First-principles data

| Crystal | Space group | Functional | Remark | Total magnetic moment per atom [Bohr magnetons per atom] |
|---|---|---|---|---|
| CsNdCuTe3 | #160 | optB86b-vdW | 4f moments left out | 0.0 |
| Ba2PtTiO6 | #225 | DFT (r2SCAN) | - | 0.0 |